## process TiClBr(g) + e⁻ → TiBr(g) + Cl⁺(g) + 2e⁻
PBE0-D3(BJ)//ωB97X-D3(BJ) results
remark: not checked against measurements
thermochemical threshold E_th(0 K): 17.91 eV

## gas-phase ion-pair formation e⁻ + Bi(OtBu) → Bi⁻ + OtBu⁺ (rearranged) + e⁻
CCSD(T)//ωB97X-D3(BJ) results
remark: not checked against measurements
thermochemical threshold E_th(0 K): 7.16 eV

## Cl⁻ + NiCl(C₂H₄)⁺ ion-pair channel of gas-phase NiCl₂(C₂H₄) under electron impact
CCSD(T)//ωB97X-D3(BJ) results
remark: not checked against measurements
thermochemical threshold E_th(0 K): 7.84 eV

## gas-phase DEA reaction MoO₂HCl + e⁻ → Mo(O)HCl⁻ + O
B2GP-PLYP-D3(BJ)//ωB97X-D3(BJ) results
remark: not checked against measurements
thermochemical threshold E_th(0 K): 4.92 eV

## gas-phase dissociative electron attachment e⁻ + Ni(CO)3(NCMe) → Ni(CO)3⁻ + MeCN, NCMe: acetonitrile
B2GP-PLYP-D3(BJ)//ωB97X-D3(BJ) results
remark: not checked against measurements; the double hybrid and the other functionals disagree; spin-contaminated
thermochemical threshold E_th(0 K): 0.26 eV

## gas-phase DEA reaction GeCl(OH)₃ + e⁻ → Ge(OH)₃⁻ + Cl
ωB97M-V//ωB97X-D3(BJ) results
remark: not checked against measurements
thermochemical threshold E_th(0 K): 1.55 eV

## gas-phase DEA pathway of CH₃CF₂ with CF₂⁻ as the ionic fragment and CH₃ as the neutral fragment, parent molecule: 1,1-difluoroethyl radical
PBE0-D3(BJ)//ωB97X-D3(BJ) results
remark: not checked against measurements
thermochemical threshold E_th(0 K): 2.49 eV

## gas-phase DEA reaction CoOF + e⁻ → CoF + O⁻
B2GP-PLYP-D3(BJ)//ωB97X-D3(BJ) results
remark: not checked against measurements; a ground state's spin is unsure
thermochemical threshold E_th(0 K): 3.40 eV

## PO⁺ + F + 2e⁻ channel in electron ionization of gaseous POF
ωB97M-V//ωB97X-D3(BJ) results
remark: not checked against measurements
thermochemical threshold E_th(0 K): 13.98 eV

## the gas-phase dissociative electron attachment e⁻ + FeF2(CO)2 → FeF2(CO)⁻ + CO
B2GP-PLYP-D3(BJ)//ωB97X-D3(BJ) results
remark: not checked against measurements
thermochemical threshold E_th(0 K): -0.82 eV

## the gas-phase dissociative ionization e⁻ + CH2SH → HSCH⁺ + H + 2 e⁻, parent molecule: sulfanylmethyl radical
B2GP-PLYP-D3(BJ)//ωB97X-D3(BJ) results
remark: not checked against measurements
thermochemical threshold E_th(0 K): 12.32 eV

## gas-phase DEA pathway of FeF₂(CO)₃ with FeF₂(CO)₂⁻ as the ionic fragment and CO as the neutral fragment
r2SCAN-D4//ωB97X-D3(BJ) results
remark: not checked against measurements; a ground state's spin is unsure
thermochemical threshold E_th(0 K): -2.30 eV